Computed values

formula, system, functional, remark, result
unsupported 8-cation-layer (011) slab cleaved from ferroelectric o-ZrO2 (Pca21), "polar axis c, with 1 HCl taken up on each face per 38 Å² cell", r²SCAN+rVV10, not checked against measurements; it may have no barrier to the lower form; only metastable, "vertical distance from cation layer 7 to cation layer 8, counted from the surface with positive bound charge 1.588 angstrom"
unsupported 8-cation-layer (111) slab cleaved from ferroelectric o-HfO2 (Pca21), "polar axis c, with 4 × (O replaced by 2 F) on each face per 45 Å² cell", r²SCAN+rVV10, not checked against measurements, "vertical distance from cation layer 7 to cation layer 8, counted from the surface with positive bound charge 3.368 angstrom"
free-standing (011) slab of monoclinic (P21/c) Hf0.5Zr0.5O2 with 8 cation layers, "Hf and Zr in alternate planes, with 1 × (O replaced by NH) on each face per 38 Å² cell", r²SCAN+rVV10, not checked against measurements; sensitive to the arrangement of H, cation layer 7–8 spacing (numbering from the higher-E_vac side) 1.316 angstrom